tetragonal MgCdZn2S4 (space group I-42m), +2.25% isotropic strain within the (001) plane by HSE -> theoretical smallest direct gap 3.060 eV, hole mass (harmonic mean over directions) 0.570 m_e, energy relative to the unstrained cell 4.488 meV/atom, mean in-plane stress, positive in tension 1.496 GPa
rhombohedral Mg4Pt2Ag (space group R-3m), -1.6% isotropic strain within the (0001) plane by HSE -> theoretical band gap 0.00 eV
orthorhombic C2HCl5 (space group Pnma), +2.4% uniaxial deformation along [001] by rVV10 -> mean electron mass 1.98 electron masses
cubic PbMoF6 (space group Fm-3m) by r²SCAN -> density 4.045 g/cm³, mean distance to the nearest neighbour 2.024 Å, lattice constant a 8.815 Å, shortest distance from Pb to another atom 2.444 Å
tetragonal Sc5RhAg4 (space group P4/mmm) by r²SCAN -> energy of formation -0.44 eV per atom
Nb6IrCo (space group I4/mmm) by r²SCAN (remark: doubtful: it includes the strain energy of another functional's geometry) -> energy of formation -0.13 eV per atom
orthorhombic Ca2Co2Cu (space group Immm) by AM05 -> theoretical band gap 0.00 eV
monoclinic Cu2HgSiSeS2Te (space group Cm) by GGA-PBEsol -> shear modulus (Hill average) 24.58 GPa, Young's modulus (Hill average) 65.89 GPa, Poisson's ratio (Hill average) 0.341, longitudinal speed of sound in a polycrystal 4.109 km/s, transverse speed of sound in a polycrystal 2.020 km/s
tetragonal VCu8 (space group I4/mmm), +3% uniaxial deformation along [001] by r²SCAN (remark: not the ground state) -> density of states within about 0.2 eV of the Fermi level 0.420 states/eV per atom, spin polarisation near the Fermi level 21.91 %, largest spin moment on one atom 2.103 μB, energy relative to the unstrained cell 3.019 meV/atom, uniaxial stress, positive in tension 2.974 GPa
TiMo4 (space group C2/m), +3% biaxial strain in the (010) plane by r²SCAN -> density of states within about 0.2 eV of the Fermi level 0.614 states/eV per atom, energy relative to the unstrained cell 27.91 meV/atom, mean in-plane stress, positive in tension 9.275 GPa
ScNbO4 (space group Cmmm), -0.8% uniaxial strain along [100] by GGA-PBEsol -> hole mass (harmonic mean over directions) 2.028 m_e, energy relative to the unstrained cell 1.123 meV/atom, uniaxial stress, positive in tension -3.467 GPa
monoclinic Mg4MnCd3S4Te4 (space group Cm), +1.5% uniaxial deformation along [010] by LAK -> net moment 0.31 μB per atom